Relaxed structures from a DFT study of interstitial O at the threading edge (a-type) dislocation in AlN (P63mc)

They can include metastable forms and reference structures, such as a clean host or a free molecule. Learned potentials proposed many of the starting structures, and made any amorphous part.

The defect in the perfect supercell (Al336N336O, charge +1, net moment 1 μB), relaxed in r2SCAN:
673
Lattice="17.088 -18.8346 0 20.1949 18.8346 0 0 0 9.9566" pbc="T T T"
O 17.581 -17.326 1.421
N 18.628 -14.352 1.9
N 21.75 -14.351 1.881
N 15.48 -14.278 1.899
N 10.862 -11.653 1.888
N 17.086 -11.653 1.897
N 20.203 -11.656 1.885
N 23.305 -11.661 1.882
N 13.955 -11.631 1.889
N 9.317 -8.968 1.883
N 12.419 -8.959 1.885
N 15.533 -8.965 1.888
N 18.644 -8.968 1.887
N 21.752 -8.969 1.883
N 24.857 -8.97 1.882
N 7.77 -6.282 1.879
N 10.874 -6.276 1.881
N 13.982 -6.276 1.883
N 17.09 -6.278 1.884
N 20.197 -6.279 1.883
N 23.303 -6.279 1.882
N 26.409 -6.28 1.882
N 29.516 -6.28 1.883
N 6.223 -3.597 1.875
N 9.326 -3.589 1.877
N 12.432 -3.587 1.879
N 15.538 -3.587 1.881
N 18.644 -3.588 1.881
N 21.749 -3.588 1.882
N 24.855 -3.589 1.883
N 27.961 -3.59 1.884
N 31.067 -3.591 1.887
N 1.605 -0.966 1.866
N 4.683 -0.909 1.87
N 7.781 -0.899 1.875
N 10.883 -0.897 1.877
N 13.987 -0.897 1.879
N 17.091 -0.897 1.88
N 20.196 -0.897 1.881
N 23.3 -0.898 1.882
N 26.405 -0.898 1.885
N 29.509 -0.898 1.889
N 32.614 -0.899 1.898
N 35.724 -0.885 1.9
N 3.193 1.783 1.866
N 6.253 1.796 1.87
N 9.338 1.795 1.876
N 12.437 1.795 1.877
N 15.539 1.794 1.879
N 18.642 1.794 1.88
N 21.746 1.793 1.881
N 24.848 1.793 1.883
N 27.946 1.795 1.886
N 31.029 1.8 1.89
N 34.085 1.803 1.899
N 7.774 4.486 1.878
N 10.88 4.486 1.878
N 13.985 4.485 1.879
N 17.089 4.485 1.879
N 20.194 4.484 1.88
N 23.298 4.484 1.881
N 26.401 4.485 1.884
N 29.502 4.488 1.889
N 32.598 4.497 1.898
N 9.324 7.175 1.88
N 12.43 7.175 1.879
N 15.536 7.175 1.879
N 18.641 7.175 1.88
N 21.747 7.174 1.88
N 24.852 7.174 1.881
N 27.956 7.175 1.884
N 10.875 9.865 1.881
N 13.982 9.865 1.881
N 17.088 9.865 1.881
N 20.194 9.864 1.88
N 23.301 9.862 1.879
N 26.408 9.861 1.88
N 24.861 12.542 1.877
N 15.534 12.554 1.883
N 18.642 12.555 1.882
N 21.748 12.551 1.878
N 17.087 15.239 1.885
N 20.195 15.246 1.881
N 23.319 15.213 1.871
N 16.63 -16.778 2.249
Al 13.943 -15.226 2.49
Al 20.207 -15.249 2.47
Al 21.758 -12.553 2.474
Al 12.409 -12.541 2.482
Al 15.499 -12.489 2.487
Al 18.656 -12.526 2.479
Al 10.868 -9.859 2.475
Al 20.201 -9.857 2.475
Al 23.306 -9.864 2.472
Al 26.411 -9.866 2.47
Al 13.969 -9.84 2.479
Al 17.089 -9.85 2.48
Al 9.323 -7.175 2.471
Al 12.426 -7.166 2.473
Al 15.536 -7.167 2.474
Al 18.644 -7.17 2.474
Al 21.751 -7.172 2.472
Al 24.856 -7.175 2.471
Al 27.961 -7.177 2.471
Al 4.679 -4.508 2.466
Al 7.779 -4.491 2.467
Al 10.88 -4.483 2.469
Al 13.986 -4.481 2.471
Al 17.091 -4.482 2.472
Al 20.196 -4.483 2.472
Al 23.301 -4.485 2.472
Al 26.406 -4.487 2.473
Al 29.51 -4.489 2.474
Al 3.158 -1.853 2.461
Al 6.24 -1.808 2.463
Al 9.336 -1.797 2.466
Al 12.436 -1.794 2.468
Al 15.539 -1.793 2.469
Al 18.643 -1.793 2.47
Al 21.747 -1.794 2.471
Al 24.85 -1.796 2.473
Al 27.953 -1.798 2.475
Al 31.054 -1.803 2.481
Al 34.155 -1.822 2.479
Al 1.796 0.757 2.476
Al 4.738 0.883 2.46
Al 7.799 0.893 2.465
Al 10.89 0.896 2.467
Al 13.989 0.897 2.468
Al 17.091 0.897 2.469
Al 20.194 0.896 2.47
Al 23.296 0.895 2.472
Al 26.395 0.895 2.475
Al 29.484 0.894 2.48
Al 32.544 0.893 2.487
Al 6.228 3.589 2.465
Al 9.331 3.588 2.466
Al 12.434 3.588 2.467
Al 15.538 3.587 2.468
Al 18.641 3.587 2.469
Al 21.745 3.586 2.47
Al 24.847 3.586 2.472
Al 27.948 3.588 2.476
Al 31.044 3.594 2.483
Al 7.774 6.28 2.469
Al 10.879 6.279 2.469
Al 13.984 6.278 2.469
Al 17.088 6.277 2.469
Al 20.193 6.276 2.469
Al 23.298 6.276 2.47
Al 26.402 6.278 2.473
Al 29.504 6.282 2.477
Al 12.429 8.968 2.47
Al 15.535 8.967 2.47
Al 18.641 8.966 2.47
Al 21.747 8.965 2.469
Al 24.854 8.966 2.47
Al 27.96 8.968 2.472
Al 13.979 11.655 2.472
Al 17.087 11.655 2.471
Al 20.195 11.653 2.47
Al 23.304 11.652 2.467
Al 26.415 11.651 2.469
Al 15.528 14.34 2.475
Al 18.642 14.341 2.474
Al 21.753 14.338 2.466
Al 20.202 17.032 2.47
Al 17.035 -14.989 2.606
Al 35.478 0.813 2.606
N 1.541 0.904 4.327
N 13.971 -15.242 4.391
N 20.194 -15.242 4.366
N 12.422 -12.551 4.383
N 21.749 -12.556 4.373
N 15.524 -12.54 4.387
N 18.643 -12.549 4.378
N 10.873 -9.863 4.375
N 13.978 -9.856 4.378
N 17.088 -9.861 4.379
N 20.196 -9.864 4.375
N 23.303 -9.867 4.372
N 26.409 -9.867 4.37
N 9.324 -7.176 4.37
N 12.429 -7.171 4.373
N 15.536 -7.172 4.374
N 18.643 -7.174 4.373
N 21.749 -7.175 4.372
N 24.855 -7.177 4.371
N 27.962 -7.176 4.371
N 4.669 -4.491 4.365
N 7.775 -4.488 4.366
N 10.879 -4.484 4.368
N 13.985 -4.483 4.37
N 17.091 -4.484 4.371
N 20.196 -4.485 4.371
N 23.302 -4.486 4.371
N 26.407 -4.486 4.372
N 29.513 -4.486 4.374
N 3.119 -1.801 4.357
N 6.225 -1.799 4.362
N 9.33 -1.796 4.365
N 12.434 -1.794 4.367
N 15.538 -1.794 4.369
N 18.643 -1.794 4.37
N 21.748 -1.795 4.371
N 24.852 -1.796 4.372
N 27.957 -1.796 4.375
N 31.063 -1.796 4.38
N 34.168 -1.799 4.378
N 4.673 0.891 4.357
N 7.779 0.894 4.364
N 10.882 0.896 4.366
N 13.986 0.897 4.367
N 17.09 0.896 4.369
N 20.194 0.896 4.37
N 23.298 0.895 4.371
N 26.401 0.895 4.374
N 29.502 0.894 4.379
N 32.601 0.896 4.387
N 6.217 3.586 4.365
N 9.325 3.587 4.366
N 12.431 3.587 4.367
N 15.536 3.587 4.368
N 18.642 3.587 4.369
N 21.746 3.587 4.37
N 24.851 3.586 4.372
N 27.955 3.587 4.376
N 31.059 3.588 4.383
N 7.769 6.277 4.369
N 10.876 6.278 4.368
N 13.982 6.278 4.368
N 17.088 6.278 4.369
N 20.194 6.278 4.369
N 23.3 6.277 4.37
N 26.406 6.278 4.373
N 29.512 6.279 4.377
N 12.428 8.968 4.37
N 15.535 8.969 4.37
N 18.641 8.969 4.369
N 21.748 8.968 4.369
N 24.855 8.967 4.37
N 27.962 8.968 4.372
N 13.98 11.658 4.371
N 17.088 11.659 4.371
N 20.195 11.659 4.369
N 23.303 11.658 4.367
N 26.413 11.656 4.368
N 15.532 14.348 4.375
N 18.64 14.35 4.373
N 21.751 14.349 4.366
N 20.189 17.039 4.366
N 17.077 -15.197 4.463
N 35.68 0.881 4.463
Al 1.556 -0.925 4.94
Al 3.133 1.805 4.94
Al 17.069 -17.031 4.963
Al 15.493 -14.315 5.01
Al 18.668 -14.324 4.995
Al 21.761 -14.347 4.959
Al 10.864 -11.653 4.968
Al 23.309 -11.657 4.961
Al 13.966 -11.641 4.976
Al 17.087 -11.647 4.974
Al 20.203 -11.649 4.968
Al 9.318 -8.967 4.962
Al 12.422 -8.96 4.966
Al 15.533 -8.96 4.967
Al 18.644 -8.962 4.966
Al 21.753 -8.965 4.963
Al 24.858 -8.969 4.96
Al 7.771 -6.282 4.958
Al 10.875 -6.276 4.96
Al 13.983 -6.274 4.962
Al 17.09 -6.274 4.963
Al 20.197 -6.276 4.962
Al 23.303 -6.278 4.961
Al 26.408 -6.28 4.961
Al 29.514 -6.282 4.962
Al 6.224 -3.595 4.955
Al 9.328 -3.589 4.957
Al 12.433 -3.586 4.958
Al 15.538 -3.586 4.96
Al 18.644 -3.586 4.96
Al 21.749 -3.587 4.961
Al 24.853 -3.589 4.962
Al 27.958 -3.591 4.963
Al 31.063 -3.593 4.966
Al 4.678 -0.906 4.95
Al 7.781 -0.901 4.954
Al 10.884 -0.897 4.956
Al 13.987 -0.896 4.958
Al 17.091 -0.896 4.959
Al 20.195 -0.897 4.96
Al 23.299 -0.898 4.961
Al 26.402 -0.899 4.963
Al 29.505 -0.9 4.968
Al 32.609 -0.903 4.974
Al 35.719 -0.934 4.995
Al 6.233 1.793 4.955
Al 9.334 1.794 4.956
Al 12.436 1.794 4.957
Al 15.539 1.794 4.958
Al 18.642 1.794 4.959
Al 21.745 1.793 4.96
Al 24.848 1.793 4.962
Al 27.947 1.794 4.967
Al 31.043 1.796 4.976
Al 34.124 1.811 5.01
Al 7.777 4.485 4.957
Al 10.881 4.485 4.957
Al 13.985 4.485 4.957
Al 17.089 4.484 4.958
Al 20.194 4.484 4.959
Al 23.297 4.484 4.96
Al 26.4 4.484 4.963
Al 29.502 4.487 4.968
Al 32.601 4.495 4.976
Al 9.325 7.176 4.959
Al 12.43 7.175 4.958
Al 15.536 7.174 4.958
Al 18.641 7.173 4.958
Al 21.746 7.173 4.959
Al 24.851 7.173 4.96
Al 27.955 7.176 4.963
Al 10.875 9.865 4.96
Al 13.981 9.863 4.96
Al 17.088 9.863 4.959
Al 20.194 9.862 4.959
Al 23.301 9.861 4.958
Al 26.408 9.862 4.96
Al 18.641 12.55 4.961
Al 21.75 12.549 4.957
Al 24.86 12.547 4.957
Al 15.532 12.55 4.962
Al 17.082 15.235 4.968
Al 20.197 15.234 4.959
Al 23.311 15.232 4.955
N 1.563 -0.921 6.825
N 4.671 -0.903 6.848
N 3.133 1.797 6.825
N 17.098 -17.047 6.888
N 21.753 -14.352 6.86
N 15.515 -14.338 6.893
N 18.656 -14.342 6.881
N 10.869 -11.657 6.867
N 13.975 -11.653 6.874
N 17.089 -11.66 6.874
N 20.197 -11.659 6.867
N 23.304 -11.661 6.86
N 9.319 -8.969 6.861
N 12.425 -8.966 6.864
N 15.535 -8.968 6.866
N 18.643 -8.969 6.865
N 21.75 -8.969 6.862
N 24.857 -8.97 6.86
N 7.769 -6.281 6.857
N 10.875 -6.278 6.859
N 13.983 -6.278 6.861
N 17.09 -6.278 6.862
N 20.196 -6.279 6.862
N 23.303 -6.279 6.861
N 26.409 -6.28 6.861
N 29.516 -6.279 6.861
N 6.22 -3.592 6.853
N 9.325 -3.589 6.856
N 12.432 -3.588 6.858
N 15.538 -3.588 6.859
N 18.643 -3.588 6.86
N 21.749 -3.589 6.86
N 24.855 -3.589 6.861
N 27.961 -3.589 6.863
N 31.068 -3.589 6.865
N 7.776 -0.899 6.853
N 10.881 -0.897 6.855
N 13.986 -0.897 6.857
N 17.091 -0.897 6.858
N 20.196 -0.897 6.859
N 23.301 -0.898 6.861
N 26.406 -0.898 6.863
N 29.513 -0.898 6.867
N 32.622 -0.898 6.874
N 35.728 -0.914 6.881
N 6.229 1.794 6.851
N 9.331 1.794 6.854
N 12.434 1.794 6.856
N 15.538 1.794 6.857
N 18.643 1.794 6.858
N 21.747 1.793 6.859
N 24.851 1.793 6.862
N 27.955 1.794 6.865
N 31.058 1.795 6.874
N 34.154 1.804 6.893
N 7.773 4.484 6.856
N 10.879 4.485 6.856
N 13.984 4.485 6.857
N 17.089 4.485 6.857
N 20.194 4.484 6.858
N 23.299 4.484 6.86
N 26.404 4.484 6.862
N 29.509 4.485 6.867
N 32.614 4.488 6.876
N 9.323 7.175 6.858
N 12.43 7.175 6.858
N 15.536 7.176 6.858
N 18.641 7.175 6.858
N 21.747 7.174 6.858
N 24.853 7.174 6.86
N 27.958 7.174 6.863
N 10.875 9.865 6.859
N 13.982 9.865 6.859
N 17.088 9.866 6.859
N 20.195 9.865 6.858
N 23.301 9.863 6.858
N 26.408 9.862 6.859
N 24.858 12.549 6.855
N 15.534 12.555 6.862
N 18.642 12.556 6.86
N 21.75 12.553 6.857
N 17.087 15.245 6.867
N 20.198 15.244 6.86
N 23.309 15.235 6.852
Al 17.086 -15.215 7.427
Al 26.411 -9.866 7.449
Al 9.323 -7.175 7.449
Al 24.856 -7.175 7.45
Al 27.962 -7.177 7.45
Al 4.672 -4.496 7.442
Al 7.776 -4.489 7.445
Al 10.88 -4.484 7.447
Al 13.985 -4.482 7.449
Al 17.091 -4.482 7.45
Al 20.196 -4.483 7.45
Al 3.127 -1.812 7.433
Al 6.23 -1.802 7.441
Al 9.332 -1.796 7.444
Al 12.435 -1.794 7.446
Al 15.539 -1.793 7.448
Al 18.643 -1.793 7.449
Al 21.747 -1.794 7.449
Al 1.609 0.865 7.377
Al 4.687 0.889 7.433
Al 7.785 0.894 7.442
Al 10.885 0.896 7.445
Al 13.987 0.897 7.446
Al 17.091 0.897 7.447
Al 20.194 0.896 7.448
Al 23.297 0.895 7.45
Al 35.7 0.881 7.427
Al 6.226 3.588 7.445
Al 9.33 3.588 7.445
Al 12.433 3.588 7.446
Al 15.537 3.587 7.447
Al 18.642 3.587 7.447
Al 21.746 3.586 7.449
Al 7.773 6.279 7.447
Al 10.878 6.278 7.447
Al 13.984 6.278 7.447
Al 17.089 6.277 7.447
Al 20.194 6.277 7.448
Al 23.299 6.277 7.449
Al 12.429 8.968 7.448
Al 15.535 8.967 7.448
Al 18.641 8.966 7.448
Al 21.747 8.966 7.447
Al 24.854 8.966 7.448
Al 17.087 11.656 7.45
Al 20.195 11.654 7.448
Al 23.304 11.653 7.446
Al 26.413 11.654 7.447
Al 21.753 14.34 7.445
Al 13.961 -15.237 7.483
Al 20.21 -15.248 7.452
Al 21.755 -12.554 7.451
Al 12.418 -12.548 7.461
Al 15.527 -12.536 7.471
Al 18.647 -12.543 7.468
Al 10.871 -9.862 7.454
Al 13.977 -9.854 7.457
Al 17.089 -9.858 7.457
Al 20.199 -9.86 7.454
Al 23.305 -9.864 7.45
Al 12.428 -7.17 7.451
Al 15.536 -7.17 7.453
Al 18.644 -7.171 7.452
Al 21.75 -7.173 7.451
Al 23.301 -4.485 7.45
Al 26.406 -4.487 7.451
Al 29.512 -4.488 7.453
Al 24.851 -1.796 7.451
Al 27.955 -1.797 7.454
Al 31.06 -1.799 7.458
Al 34.165 -1.806 7.468
Al 26.4 0.895 7.453
Al 29.5 0.894 7.458
Al 32.599 0.892 7.471
Al 24.849 3.586 7.451
Al 27.952 3.587 7.455
Al 31.055 3.59 7.462
Al 26.403 6.277 7.451
Al 29.508 6.28 7.455
Al 27.96 8.968 7.45
Al 13.979 11.656 7.45
Al 15.53 14.344 7.454
Al 18.641 14.343 7.451
Al 20.202 17.029 7.452
N 1.644 0.844 9.247
N 17.085 -15.249 9.342
N 23.302 -9.868 9.35
N 26.409 -9.867 9.348
N 9.325 -7.177 9.348
N 24.855 -7.177 9.35
N 27.962 -7.176 9.349
N 4.673 -4.496 9.341
N 7.777 -4.49 9.344
N 10.88 -4.485 9.346
N 13.985 -4.484 9.348
N 17.091 -4.485 9.349
N 20.196 -4.486 9.35
N 23.302 -4.486 9.35
N 3.132 -1.816 9.332
N 6.231 -1.803 9.34
N 9.332 -1.797 9.343
N 12.435 -1.795 9.346
N 15.539 -1.794 9.347
N 18.643 -1.795 9.348
N 21.748 -1.795 9.349
N 4.693 0.886 9.332
N 7.786 0.893 9.34
N 10.885 0.895 9.344
N 13.987 0.896 9.345
N 17.09 0.896 9.347
N 20.195 0.896 9.348
N 23.299 0.895 9.349
N 35.728 0.9 9.342
N 6.219 3.586 9.345
N 9.326 3.587 9.345
N 12.432 3.588 9.345
N 15.537 3.588 9.346
N 18.642 3.587 9.347
N 21.747 3.587 9.348
N 7.769 6.278 9.347
N 10.876 6.278 9.346
N 13.983 6.279 9.347
N 17.088 6.278 9.347
N 20.194 6.278 9.347
N 23.3 6.277 9.348
N 12.428 8.969 9.348
N 15.535 8.969 9.348
N 18.641 8.969 9.347
N 21.748 8.968 9.347
N 24.855 8.967 9.348
N 27.963 8.967 9.35
N 13.981 11.659 9.35
N 17.088 11.66 9.349
N 20.195 11.659 9.347
N 23.304 11.657 9.346
N 26.414 11.654 9.346
N 21.752 14.347 9.346
N 20.196 -15.257 9.356
N 13.975 -15.244 9.38
N 12.423 -12.554 9.36
N 15.532 -12.55 9.366
N 18.64 -12.562 9.368
N 21.749 -12.56 9.351
N 10.874 -9.864 9.353
N 13.98 -9.86 9.355
N 17.089 -9.865 9.357
N 20.195 -9.867 9.354
N 12.43 -7.172 9.35
N 15.537 -7.174 9.352
N 18.643 -7.175 9.352
N 21.749 -7.176 9.35
N 26.408 -4.486 9.351
N 29.514 -4.486 9.352
N 24.853 -1.796 9.35
N 27.959 -1.796 9.353
N 31.066 -1.795 9.358
N 34.178 -1.79 9.369
N 26.403 0.895 9.352
N 29.507 0.895 9.356
N 32.614 0.895 9.366
N 24.852 3.586 9.35
N 27.957 3.586 9.354
N 31.063 3.588 9.361
N 26.406 6.277 9.351
N 29.512 6.278 9.354
N 15.534 14.351 9.353
N 18.644 14.351 9.351
N 20.203 17.045 9.356
Al 17.159 -17.082 9.605
Al 18.642 -14.356 9.945
Al 15.525 -14.34 9.95
Al 21.76 -14.35 9.938
Al 10.865 -11.654 9.945
Al 20.202 -11.656 9.942
Al 23.308 -11.659 9.938
Al 13.97 -11.647 9.946
Al 9.318 -8.968 9.94
Al 12.424 -8.962 9.942
Al 15.534 -8.962 9.944
Al 18.644 -8.964 9.943
Al 21.752 -8.967 9.94
Al 24.858 -8.969 9.938
Al 7.772 -6.283 9.936
Al 10.876 -6.277 9.938
Al 13.983 -6.275 9.94
Al 17.09 -6.275 9.94
Al 20.197 -6.276 9.94
Al 23.303 -6.278 9.939
Al 26.408 -6.28 9.939
Al 29.514 -6.281 9.94
Al 6.226 -3.598 9.931
Al 9.329 -3.59 9.934
Al 12.433 -3.587 9.936
Al 15.539 -3.586 9.938
Al 18.644 -3.586 9.938
Al 21.749 -3.587 9.939
Al 24.854 -3.589 9.94
Al 27.958 -3.591 9.941
Al 31.065 -3.592 9.943
Al 1.588 -0.929 9.91
Al 4.685 -0.91 9.922
Al 7.784 -0.901 9.931
Al 10.885 -0.897 9.934
Al 13.988 -0.896 9.936
Al 17.091 -0.896 9.937
Al 20.195 -0.897 9.938
Al 23.299 -0.898 9.939
Al 26.403 -0.899 9.941
Al 29.507 -0.9 9.945
Al 35.734 -0.895 9.945
Al 3.152 1.78 9.91
Al 6.243 1.792 9.927
Al 9.338 1.794 9.933
Al 12.437 1.794 9.935
Al 15.539 1.794 9.936
Al 18.642 1.794 9.937
Al 21.746 1.793 9.938
Al 24.848 1.793 9.94
Al 27.95 1.793 9.943
Al 31.05 1.795 9.947
Al 34.161 1.796 9.95
Al 7.777 4.486 9.935
Al 10.881 4.485 9.935
Al 13.985 4.485 9.936
Al 17.089 4.484 9.936
Al 20.194 4.484 9.937
Al 23.297 4.483 9.938
Al 26.401 4.484 9.941
Al 29.503 4.487 9.946
Al 9.325 7.176 9.937
Al 12.431 7.175 9.936
Al 15.536 7.174 9.936
Al 18.641 7.173 9.937
Al 21.746 7.173 9.937
Al 24.851 7.173 9.938
Al 27.956 7.175 9.941
Al 10.876 9.865 9.938
Al 13.981 9.864 9.938
Al 17.088 9.863 9.937
Al 20.194 9.862 9.937
Al 23.301 9.861 9.936
Al 26.409 9.861 9.937
Al 21.75 12.548 9.935
Al 24.862 12.544 9.934
Al 15.533 12.552 9.94
Al 18.642 12.551 9.938
Al 17.087 15.239 9.942
Al 20.199 15.238 9.938
Al 23.317 15.224 9.927
Al 17.087 -11.651 9.951
Al 32.613 -0.901 9.951
Al 32.605 4.493 9.956
